Within r2SCAN+rVV10, a 4-atom Cu cluster on bare bixbyite In2O3(111) (lowest-lying isomer found, unreacted with the support) (remark: this method missed its lab check) is found to have a cluster binding energy per atom vs. separated adatoms on the surface (positive = bound) of 0.16 eV, a single-atom removal energy, referenced to an isolated adatom on the surface of 0.32 eV, an energy per atom relative to the bulk metal of 1.12 eV and a mean adsorption energy per atom relative to free atoms (positive = exothermic) of 3.02 eV.
Pd_2 cluster on the clean m-HfO2(-111) surface (lowest-lying isomer found, unreacted with the support) was studied in DFT-PBEsol (remark: the same calculation in r2SCAN+rVV10 missed its lab check), where its cluster binding energy per atom vs. separated adatoms on the surface (positive = bound) equals 0.14 eV, its single-atom removal energy, referenced to an isolated adatom on the surface equals 0.27 eV, its energy per atom relative to the bulk metal equals 2.00 eV and its mean adsorption energy per atom relative to free atoms (positive = exothermic) equals 2.44 eV.
a 3-atom Ta cluster on bare GaAs(110) (lowest form found, including any reaction with the surface) was studied in rev-vdW-DF2 (remark: the same calculation in r2SCAN+rVV10 missed its lab check; may include a change of the surface itself; it reacts with the surface, and a lower structure may well be missing), where its cluster binding energy per atom vs. separated adatoms on the surface (positive = bound) equals 1.19 eV, its energy per atom relative to the bulk metal equals 1.56 eV and its mean adsorption energy per atom relative to free atoms (positive = exothermic) equals 6.69 eV.
Al6 cluster on H-terminated Si(111) (one H per top Si atom) (lowest-lying isomer found, unreacted with the support) was studied in HSE06+D3(BJ)//r2SCAN+rVV10 (remark: the same calculation in r2SCAN+rVV10 missed its lab check; a larger cell may hold a lower, longer shape; rests on an intact structure that is metastable against reacting with the surface; the program warned about an electronic state; the heaped form may be barely stable, or a saddle), where its cluster binding energy per atom vs. separated adatoms on the surface (positive = bound) equals 1.11 eV.
Within RPBE, Ag_3 on O-terminated TiN(111), O filling every site of the next N layer (lowest-lying isomer found, unreacted with the support) (remark: the same calculation in r2SCAN+rVV10 missed its lab check; a cluster changed between flat and heaped in this method; an idealized termination) is found to have a cluster binding energy per atom vs. separated adatoms on the surface (positive = bound) of 0.67 eV, a single-atom removal energy, referenced to an isolated adatom on the surface of 1.33 eV, an energy per atom relative to the bulk metal of 0.81 eV and a mean adsorption energy per atom relative to free atoms (positive = exothermic) of 1.20 eV.
a cluster of 5 Pt atoms on the clean β-Mo2N(001) surface (lowest-lying isomer found, unreacted with the support) was studied in RPBE (remark: the same calculation in r2SCAN+rVV10 missed its lab check; a cluster changed between flat and heaped in this method), where its cluster binding energy per atom vs. separated adatoms on the surface (positive = bound) equals -0.11 eV, its energy per atom relative to the bulk metal equals -0.19 eV and its mean adsorption energy per atom relative to free atoms (positive = exothermic) equals 5.02 eV.
Within DFT-PBEsol, a 3-atom Cu cluster on hydroxylated α-Al2O3(0001), with 15.3 bridging OH per nm² (lowest form found, unreacted with the surface) (remark: the same calculation in r2SCAN+rVV10 missed its lab check) is found to have a cluster binding energy per atom vs. separated adatoms on the surface (positive = bound) of 1.03 eV, an energy per atom relative to the bulk metal of 2.11 eV and a mean adsorption energy per atom relative to free atoms (positive = exothermic) of 1.97 eV.
Within r2SCAN+rVV10, Zn4 cluster adsorbed on clean AlN(10-10) (lowest-lying isomer found, unreacted with the support) (remark: this method missed its lab check) is found to have a cluster binding energy per atom vs. separated adatoms on the surface (positive = bound) of 0.09 eV, a single-atom removal energy, referenced to an isolated adatom on the surface of 0.22 eV, an energy per atom relative to the bulk metal of 0.52 eV, a mean adsorption energy per atom relative to free atoms (positive = exothermic) of 1.17 eV and an energy required to break up into separate 2- and 2-atom clusters on the surface of 0.46 eV.
Within DFT-PBEsol, a 6-atom Ni cluster on α-cristobalite SiO2(101) with 4.9 single silanols per nm² (lowest form found, unreacted with the surface) (remark: the same calculation in r2SCAN+rVV10 missed its lab check; may include a change of the surface itself; rests on an intact structure that is metastable against reacting with the surface; the program warned about an electronic state) is found to have a cluster binding energy per atom vs. separated adatoms on the surface (positive = bound) of 1.20 eV, a single-atom removal energy, referenced to an isolated adatom on the surface of 1.74 eV, an energy per atom relative to the bulk metal of 2.24 eV, a mean adsorption energy per atom relative to free atoms (positive = exothermic) of 3.22 eV, an energy required to break up into separate 4- and 2-atom clusters on the surface of 2.87 eV and an energy required to break up into separate 3- and 3-atom clusters on the surface of 3.06 eV.
Within r2SCAN+rVV10, bismuth cluster (n = 5) on a monolayer MoS2 support (lowest-lying isomer found, unreacted with the support) (remark: this method missed its lab check; the program warned about an electronic state) is found to have a cluster binding energy per atom vs. separated adatoms on the surface (positive = bound) of 1.68 eV, a single-atom removal energy, referenced to an isolated adatom on the surface of 1.13 eV, a mean adsorption energy per atom relative to free atoms (positive = exothermic) of 2.01 eV and an energy required to break up into separate 3- and 2-atom clusters on the surface of 2.28 eV.
Within DFT-PBEsol, a 6-atom Al cluster on bare distorted cubic TaN(100) (lowest-lying isomer found, unreacted with the support) (remark: the same calculation in r2SCAN+rVV10 missed its lab check; a larger cell may hold a lower, longer shape; a soft, vacancy-free slab, unlike the real crystal) is found to have a cluster binding energy per atom vs. separated adatoms on the surface (positive = bound) of 0.27 eV, a single-atom removal energy, referenced to an isolated adatom on the surface of 0.33 eV, an energy per atom relative to the bulk metal of 0.18 eV, a mean adsorption energy per atom relative to free atoms (positive = exothermic) of 3.63 eV, an energy required to break up into separate 4- and 2-atom clusters on the surface of 0.14 eV and an energy required to break up into separate 3- and 3-atom clusters on the surface of 0.11 eV.
iridium cluster (n = 5) on a monolayer MoSe2 support (lowest-lying isomer found, unreacted with the support) was studied in r2SCAN+rVV10 (remark: this method missed its lab check; rests on an intact structure that is metastable against reacting with the surface), where its cluster binding energy per atom vs. separated adatoms on the surface (positive = bound) equals 1.65 eV, its single-atom removal energy, referenced to an isolated adatom on the surface equals 2.82 eV and its energy required to break up into separate 3- and 2-atom clusters on the surface equals 4.10 eV.
Within RPBE, 3-atom Rh cluster on the Cu(100) surface (lowest-lying isomer found, unreacted with the support) (remark: the same calculation in r2SCAN+rVV10 missed its lab check) is found to have a cluster binding energy per atom vs. separated adatoms on the surface (positive = bound) of 0.42 eV, a single-atom removal energy, referenced to an isolated adatom on the surface of 0.73 eV, an energy per atom relative to the bulk metal of 1.02 eV and a mean adsorption energy per atom relative to free atoms (positive = exothermic) of 3.96 eV.
a cluster of 4 Ru atoms on the clean β-Si3N4(0001) surface (lowest-lying isomer found, unreacted with the support) was studied in r2SCAN+rVV10 (remark: this method missed its lab check; the surface is metastable, as it has a lower form), where its cluster binding energy per atom vs. separated adatoms on the surface (positive = bound) equals 0.15 eV, its energy per atom relative to the bulk metal equals 1.20 eV, its mean adsorption energy per atom relative to free atoms (positive = exothermic) equals 5.47 eV and its energy required to break up into separate 2- and 2-atom clusters on the surface equals 0.25 eV.
Ir_n (n = 4) on bare rutile-phase TiO2(110) (lowest-lying isomer found, unreacted with the support) was studied in rev-vdW-DF2 (remark: the same calculation in r2SCAN+rVV10 missed its lab check; depends on the slab's thickness), where its cluster binding energy per atom vs. separated adatoms on the surface (positive = bound) equals 2.23 eV, its single-atom removal energy, referenced to an isolated adatom on the surface equals 3.56 eV, its energy per atom relative to the bulk metal equals 2.65 eV, its mean adsorption energy per atom relative to free atoms (positive = exothermic) equals 5.05 eV and its energy required to break up into separate 2- and 2-atom clusters on the surface equals 3.59 eV.
Within RPBE, a 3-atom Bi cluster on Co(0001) (lowest form found, unreacted with the surface) (remark: the same calculation in r2SCAN+rVV10 missed its lab check; a larger cell may hold a lower, longer shape) is found to have a cluster binding energy per atom vs. separated adatoms on the surface (positive = bound) of 0.12 eV, a single-atom removal energy, referenced to an isolated adatom on the surface of 0.15 eV and a mean adsorption energy per atom relative to free atoms (positive = exothermic) of 3.09 eV.